transition-state theory on HSE06-D3(BJ)//r2SCAN+rVV10 run on SiOCH model surface of methylated a-SiO2 (2.8 Si-CH3/nm², 1.4 OH/nm²), pentanenitrile adsorbed, 1.45 nm² supercell (remark: not checked against measurements; one patch of a glass that a learned potential made; the slab may have a lower form) finished: Arrhenius activation energy of molecular desorption (250 °C) = 0.89 eV, log10 of the rate constant of molecular desorption in s⁻¹ (150 °C) = 7.0, log10 of the rate constant of molecular desorption in s⁻¹ (250 °C) = 9.0, log10 of the rate constant of molecular desorption in s⁻¹ (350 °C) = 10.4, log10 of the rate constant of molecular desorption in s⁻¹ (450 °C) = 11.3
transition-state theory on ωB97M-V//r2SCAN+rVV10 run on amorphous Si3N4 surface with 4.3 NH2 nm⁻² and 4.3 NH nm⁻², trichloro(cyclopentadienyl)hafnium adsorbed on a full inhibitor layer of acetylacetone (enol) (bound by Hacac + NH2* → C5H7O2* + NH3; 3.4 per nm²), less one molecule per cell,, 1.16 nm² supercell (remark: not checked against measurements; one patch of a glass that a learned potential made; the slab has a lower form; with estimated vibrations) finished: Arrhenius activation energy of molecular desorption (250 °C) = 1.04 eV, log10 of the rate constant of molecular desorption in s⁻¹ (150 °C) = 8.3, log10 of the rate constant of molecular desorption in s⁻¹ (250 °C) = 10.7, log10 of the rate constant of molecular desorption in s⁻¹ (350 °C) = 12.3
transition-state theory on HSE06-D3(BJ)//r2SCAN+rVV10 run on amorphous Al2O3 with 7.2 OH per nm², MoCl5 adsorbed on a full inhibitor layer of acetylacetone (enol) (bound by Hacac + OH* → C5H7O2* + H2O; 3.6 per nm²), 1.11 nm² cell (remark: not checked against measurements; one patch of a glass that a learned potential made; the adsorbed precursor is ionized, so this holds only at about one per cell; the slab has a lower form; with estimated vibrations) finished: Arrhenius activation energy of molecular desorption (400 °C) = 0.82 eV, log10 of the rate constant of molecular desorption in s⁻¹ (250 °C) = 8.6, log10 of the rate constant of molecular desorption in s⁻¹ (400 °C) = 10.4, log10 of the rate constant of molecular desorption in s⁻¹ (550 °C) = 11.5
transition-state theory on rev-vdW-DF2//r2SCAN+rVV10 run on W(110) (clean surface), MoCl5 adsorbed on a full inhibitor layer of diethyl disulfide (bound by Et2S2 → 2 C2H5S*; 2.7 per nm²), 1.48 nm² supercell (remark: not checked against measurements; the inhibitors move aside, over an unknown barrier; with estimated vibrations) finished: Arrhenius activation energy of molecular desorption (400 °C) = 3.56 eV, log10 of the rate constant of molecular desorption in s⁻¹ (250 °C) = -15.6, log10 of the rate constant of molecular desorption in s⁻¹ (400 °C) = -8.0, log10 of the rate constant of molecular desorption in s⁻¹ (550 °C) = -3.1
transition-state theory on r2SCAN+rVV10 run on bare Ru(0001), methoxo(methyl)bis(methylcyclopentadienyl)hafnium adsorbed on a full inhibitor layer of butanal (bound by butanal → C4H7O* + ½ H2; 3.8 per nm²), 1.57 nm² cell (remark: not checked against measurements; with estimated vibrations) finished: Arrhenius activation energy of molecular desorption (250 °C) = 0.73 eV, log10 of the prefactor of molecular desorption in s⁻¹ (250 °C) = 18.8, log10 of the rate constant of molecular desorption in s⁻¹ (150 °C) = 10.0, log10 of the rate constant of molecular desorption in s⁻¹ (250 °C) = 11.7, log10 of the rate constant of molecular desorption in s⁻¹ (350 °C) = 12.8